Simulation summary

Formula & System & Theory & Remark & Ir 4f7/2 binding energy (referenced to the Fermi level, calibrated to one measured line) [eV] & Ir 4f7/2 binding energy shift relative to the substrate peak [eV] & Initial-state term of ΔEB(Ir 4f7/2) relative to the substrate line [eV] & Final-state component of the Ir 4f7/2 CLS (referenced to the substrate line) [eV] \\
\hline
clean Ir(111) surface & surface Ir atom (bonded to 9 Ir, and to C and Ni of the adsorbate; 0.2 Å above the adsorbate-free surface's top heavy atom; one of 2 alike) beside the adsorbed product of the step Ni(CO)4 → Ni(CO)3* + CO*, coverage 0.98 × 10¹⁴ cm⁻² & r2SCAN ΔSCF on r2SCAN+rVV10 geometries & its lab check passed, but had no case like this; the product may have lower forms & 60.86 & 0.05 & -0.18 & 0.23 \\